Calculated properties

* titanium mononitride (TiN) [Fm-3m], ordered alloy with iridium at a site fraction x = 1/8 on the titanium sublattice, neutral Ti7IrN8 cell of symmetry Fm-3m: RPBE lattice constant a_avg expressed for the parent unit cell 4.294 Å